Calculated properties

crystal, case, method, remark, P–O stretching force constant for the 4 nearest O neighbors [eV/Å²]
wurtzite beryllium oxide, "substitutional P impurity at the Be site (P_Be), charge state +3", HSE06, "from a small supercell, whose images affect the defect strongly; the force constants are rough", 31.0